Crystal	Case	Method	d_min(C–Rh), adsorbate C to surface Rh [angstrom]	Longest C-C bond length in the adsorbate [angstrom]
chd adsorbed on Rh(111) precovered with 2.5 Me-amd per nm²	1.57 nm² cell, Me-amd: N,N'-dimethylacetamidinate, chd: 1,3-cyclohexadiene	rev-vdW-DF2	2.12	1.53